Computed values

crystal & symmetry & case & method & remark & result \\
\hline
Nb3Cr2 & P4/mmm & - & PET-OMat-S (machine-learned potential) & - & lowest q = 0 optical phonon frequency ν$_{opt}$ (minus sign if imaginary) 31.22 cm^-1 \\
Zr4Se3S & C2 & - & r2SCAN & - & Hill shear modulus 82.58 GPa; VRH Young's modulus 204.7 GPa; ν$_{VRH}$ 0.240; longitudinal wave speed c$_L$ in a polycrystal 5.992 km s⁻¹; S-wave velocity of the polycrystalline material 3.506 km s⁻¹; Debye temperature from elastic constants 429.4 K \\
Cd3SbBr3 & Pm & - & HSE06 & - & electron effective mass 0.19 m₀ \\
LuHgPb & #194 & - & HSE06 & doubtful: the cell's symmetry or starting geometry may have kept it from a lower structure & volume per atom 25.7 A^3/atom \\
TiRhPtCu & #47 & at 6 GPa & r2SCAN & - & lattice constant a 3.498 angstrom; b-axis lattice constant 3.843 angstrom; length of lattice vector c 4.004 angstrom; ρ$_{calc}$ 12.63 g/cm3; mean NN distance 2.598 angstrom; minimum first-shell coordination distance d$_{min}$ of Ti 2.598 angstrom \\
Ag$_2$Cu$_3$PdSn$_2$ & #6 & - & r2SCAN & - & ρ$_{calc}$ 9.687 g/cm3; mean NN distance 2.718 angstrom; lattice constant a 4.850 angstrom; b-axis lattice constant 4.515 angstrom; length of lattice vector c 5.873 angstrom; lattice parameter β (conventional cell) 90.09 ° \\
C$_6$Br$_6$ & #14 & on the lattice of C6Cl6 & r2SCAN+D3(BJ) & - & mean NN distance 1.632 angstrom; mean distance between the Br site and its first-shell neighbors 1.871 angstrom \\
Mg3Y4Ga & P4/mmm & - & v2-sregTM & - & density of states N(E) averaged over approximately E$_F$ ± 0.2 eV 0.951 states/eV per atom \\
Heusler TaCo$_2$Al & - & - & HSE06 & doubtful: it includes the strain energy of another functional's geometry & formation energy from the elements -0.58 eV/atom \\
FePtNiSi3 & Pmm2 & - & PET-OMat-S (machine-learned potential) & - & bulk elastic modulus 170 GPa \\
Zr$_3$Ti$_3$GaBi$_2$ & #189 & +1.6% biaxial strain in the (0001) plane & r2SCAN & - & lattice constant a 7.464 angstrom; length of lattice vector c 3.944 angstrom; ρ$_{calc}$ 7.897 g/cm3; mean NN distance 2.778 angstrom; minimum first-shell coordination distance d$_{min}$ of Bi 2.967 angstrom; maximum first-shell bond length around bismuth 3.040 angstrom \\
Ag$_7$Cu$_2$Sn$_3$ & #156 & - & r2SCAN & - & density of states N(E) averaged over approximately E$_F$ ± 0.4 eV 0.307 states/eV per atom \\
KRhF6 & R-3 & +2% biaxial strain in the (10-10) plane & PBEsol & - & volume per atom 14.9 A^3/atom \\
C6H12N2Te4 & P-1 & - & rVV10 & - & volume per atom 13.4 A^3/atom \\
TiAu4 & I4/m & +1% biaxial strain in the (001) plane & optPBE-vdW & - & E(ε) − E(0) 0.685 meV atom⁻¹; average in-plane stress (tensile positive) 0.679 GPa \\
K3NaNb4O12 & Im-3m & -3.6% biaxial strain in the (111) plane & PBEsol & doubtful & directional harmonic mean hole mass ⟨1/m$_h$*⟩⁻¹ 1.446 m₀ \\
SrLa2SnO6 & R-3 & - & SevenNet-l3i5 (machine-learned potential) & without LO-TO splitting & maximum zone-center phonon frequency (no LO-TO splitting) 578 cm^-1 \\
CsTaAs$_2$O$_8$ & #12 & +0.5% biaxial strain in the (010) plane & PBEsol & doubtful & directional harmonic mean hole mass ⟨1/m$_h$*⟩⁻¹ 3.817 m₀ \\
Li$_3$RhH$_6$ & #12 & - & r2SCAN & - & lattice constant a 8.268 angstrom; b-axis lattice constant 4.792 angstrom; length of lattice vector c 4.785 angstrom; ρ$_{calc}$ 2.757 g/cm3; mean NN distance 1.724 angstrom; lattice parameter β (conventional cell) 124.5 ° \\
Cu$_2$SnC$_2$ & #44 & - & rev-vdW-DF2 & - & volume per atom 14.5 A^3/atom \\
In$_5$Ga$_3$As$_8$ & #25 & Pmm2 order with 54% unlike pairs & revPBE0 & - & theoretical E$_g$ 1.15 eV \\
MgSc2SiS6 & R-3 & - & SevenNet-0 (machine-learned potential) & - & volume per atom 19.9 A^3/atom \\
HfPtSe$_3$Te & #8 & at 1.5 GPa & HSE06 & - & theoretical E$_g$ 0.00 eV \\
MnIrO$_4$ & #10 & -2% biaxial strain in the (100) plane & r2SCAN+SOC & doubtful & density of states N(E) averaged over approximately E$_F$ ± 0.2 eV 0.291 states/eV per atom; largest on-site spin moment 2.942 μB; maximum magnitude of the site-projected orbital moment 0.272 μB \\
SrLaVO$_4$ & #63 & - & HISS & doubtful & theoretical E$_g$ 2.15 eV \\
AgBC4N4 & P-43m & +1.6% uniaxial strain along [001] & r2SCAN & - & volume per atom 18.9 A^3/atom \\
MnCo$_3$Ni$_2$ & #38 & - & HISS & - & theoretical E$_g$ 0.00 eV \\
RuAgPtNiAl$_4$ & #47 & - & HSE06 & - & density of states N(E) averaged over approximately E$_F$ ± 0.2 eV 0.208 states/eV per atom \\
C$_6$F$_8$O$_4$ & #2 & +1.5% uniaxial strain along [100] & rVV10 & doubtful & electron effective mass 5.66 m₀ \\
HfGeN2O & Cc & - & evGW0@PBEsol & - & theoretical E$_g$ 5.03 eV \\
SnMoSSe$_3$ & #6 & - & r2SCAN-L & doubtful: it includes the strain energy of another functional's geometry & formation energy from the elements -0.41 eV/atom \\
HgSn$_3$TeSe$_3$ & #38 & - & r2SCAN & - & formation energy from the elements -0.31 eV/atom \\